First-principles data

I substituting for S (site 1 of 2) in Zn3S2Te (P3m1) (12.5% I) was studied in r²SCAN, where its unit cell dimension a equals 4.077 Å, its cell length c equals 9.860 Å, its mean distance between the dopant and its 4 nearest neighbours equals 2.870 Å and its volume change per atom equals 5.476 %.

Within r²SCAN, P substituting for O (site 1 of 3) in LaMoO4F (C2/m) (1 in 16) is found to have a unit cell dimension a of 9.857 Å, a cell length b of 7.617 Å, a cell length c of 7.404 Å, a mean nearest-neighbor distance d<sub>NN</sub> of the dopant site of 2.224 Å and a volume change per atom of 2.827 %.

A film with its surfaces parallel to the (110) planes of BaGa<sub>2</sub>Al<sub>4</sub> (slab thickness of about 9 Å, surface indexed in the ordered cell) was studied in GGA-PBEsol, where its unit cell dimension a equals 4.430 Å, its cell length b equals 7.611 Å, its average nearest-neighbour interatomic distance equals 2.712 Å and its distance between the outermost atomic planes equals 7.551 Å.

half-Heusler CePtBi was studied in GGA-PBEsol, where its unit cell dimension a equals 6.762 Å.

Within r²SCAN, rhombohedral AgAl<sub>6</sub> (R-3m, no. 166) is found to have a unit cell dimension a of 2.854 Å, a cell length c of 47.93 Å, a crystallographic density D<sub>x</sub> of 3.975 g/cm^3, an average nearest-neighbour interatomic distance of 2.813 Å and a closest atom–atom distance of 2.812 Å.

rhombohedral calcium hafnium oxide (R-3, no. 148) was studied in HSE, where its unit cell dimension a equals 5.543 Å, its cell length c equals 15.27 Å, its crystallographic density D<sub>x</sub> equals 6.536 g/cm^3, its average nearest-neighbour interatomic distance equals 2.098 Å and its closest atom–atom distance equals 2.044 Å.

monoclinic Zr<sub>6</sub>C<sub>3</sub>O<sub>2</sub> (C2/m, no. 12) was studied in r²SCAN, where its unit cell dimension a equals 5.714 Å, its cell length b equals 9.884 Å, its cell length c equals 5.695 Å, its crystallographic density D<sub>x</sub> equals 6.742 g/cm^3, its average nearest-neighbour interatomic distance equals 2.268 Å and its lattice angle β of the conventional cell equals 109.6 °.

In substituting for Cd (next to 4 Te) in tetragonal Cd<sub>4</sub>ZnSeTe<sub>4</sub> (I-4m2, no. 119) (1 out of 20) was studied in r²SCAN, where its unit cell dimension a equals 4.516 Å, its cell length c equals 32.15 Å, its mean distance between the dopant and its 4 nearest neighbours equals 2.890 Å and its volume change per atom equals 0.819 %.

Within GGA-PBEsol, monoclinic AgHgPS<sub>4</sub> (Pc, no. 7) is found to have a unit cell dimension a of 6.222 Å, a cell length b of 6.403 Å and a cell length c of 9.649 Å.

orthorhombic Fe<sub>4</sub>CoNi<sub>2</sub> (Fmm2, no. 42) was studied in r²SCAN, where its unit cell dimension a equals 2.890 Å, its cell length b equals 3.964 Å, its cell length c equals 27.59 Å, its crystallographic density D<sub>x</sub> equals 8.400 g/cm^3, its average nearest-neighbour interatomic distance equals 2.428 Å and its average distance between Fe and its 8 nearest neighbours equals 2.456 Å.

Within r²SCAN, Pd substituting for Co (site 3 of 3) in Co4Ni3Ag (P-4m2) (1 in 16) is found to have a unit cell dimension a of 3.627 Å, a cell length c of 7.065 Å, a mean distance between the dopant and its 12 nearest neighbours of 2.598 Å and a volume change per atom of 1.277 %.

In substituting for As in rhombohedral GeAs<sub>2</sub>Te<sub>4</sub> (R-3m, no. 166) (1 out of 8) was studied in rev-vdW-DF2, where its unit cell dimension a equals 4.132 Å, its cell length c equals 39.80 Å, its mean distance between the dopant and its 6 nearest neighbours equals 3.010 Å and its volume change per atom equals 0.787 %.

tetragonal Y<sub>3</sub>AgGa<sub>12</sub> (P4/mmm, no. 123) was studied in r²SCAN, where its unit cell dimension a equals 4.194 Å and its cell length c equals 17.11 Å.

Within r²SCAN, trigonal OsCd<sub>2</sub>C<sub>6</sub>N<sub>6</sub> (P-31m, no. 162) is found to have a unit cell dimension a of 6.362 Å and a cell length c of 6.617 Å.

Within r²SCAN, MgTi2Nb (P4/mmm) is found to have a unit cell dimension a of 3.312 Å, a cell length c of 6.779 Å, a crystallographic density D<sub>x</sub> of 4.755 g/cm^3, an average nearest-neighbour interatomic distance of 2.833 Å and a closest atom–atom distance of 2.769 Å.

Within r²SCAN, orthorhombic BaPd<sub>2</sub>Ga (Pmmn, no. 59) is found to have a unit cell dimension a of 4.366 Å, a cell length b of 6.994 Å, a cell length c of 6.187 Å, a crystallographic density D<sub>x</sub> of 7.380 g/cm^3, an average nearest-neighbour interatomic distance of 2.753 Å and a closest atom–atom distance of 2.574 Å.

Au substituting for Cu (3-fold site) in Ba3Cu4Sb4 (P-1) (1 in 12) was studied in GGA-PBEsol, where its unit cell dimension a equals 4.561 Å, its cell length b equals 4.728 Å, its cell length c equals 13.55 Å, its mean distance between the dopant and its 3 nearest neighbours equals 2.698 Å and its volume change per atom equals 0.788 %.

Mn substituting for Nb in triclinic Hf<sub>2</sub>NbWC<sub>4</sub> (P-1, no. 2) (1 out of 4) was studied in r²SCAN, where its unit cell dimension a equals 3.183 Å, its cell length b equals 5.517 Å, its cell length c equals 5.520 Å, its mean distance between the dopant and its 6 nearest neighbours equals 2.191 Å and its volume change per atom equals -0.880 %.

Within r²SCAN, a freestanding sheet of HfTaS2Se2 is found to have a unit cell dimension a of 3.557 Å, a cell length b of 6.201 Å and a distance between the outermost atomic planes of 3.088 Å.

Within r²SCAN, tetragonal TaTiSi (P4/mbm, no. 127) is found to have a unit cell dimension a of 6.130 Å, a cell length c of 5.004 Å, a crystallographic density D<sub>x</sub> of 9.074 g/cm^3, an average nearest-neighbour interatomic distance of 2.571 Å and an average distance between Ti and its 15 nearest neighbours of 2.993 Å.

Ga substituting for As in cubic trisilver arsenate (P-43n, no. 218) (1 out of 4) was studied in r²SCAN, where its unit cell dimension a equals 6.096 Å, its mean distance between the dopant and its 4 nearest neighbours equals 1.851 Å and its volume change per atom equals -2.104 %.

P substituting for O (2-fold site) in trigonal Rb<sub>3</sub>NaW<sub>2</sub>O<sub>8</sub> (P-3m1, no. 164) (1 out of 16) was studied in r²SCAN, where its unit cell dimension a equals 6.180 Å, its cell length c equals 8.257 Å, its mean nearest-neighbor distance d<sub>NN</sub> of the dopant site equals 2.319 Å and its volume change per atom equals 5.679 %.

A film with its surfaces parallel to the (0001) planes of trigermanium tetranitride (~8 Å thick) was studied in GGA-PBEsol, where its unit cell dimension a equals 8.094 Å, its average nearest-neighbour interatomic distance equals 1.812 Å and its distance between the outermost atomic planes equals 6.902 Å.

tetragonal cesium octafluororhenate(VII) (P4/nmm, no. 129) was studied in HSE, where its unit cell dimension a equals 7.972 Å and its cell length c equals 5.394 Å.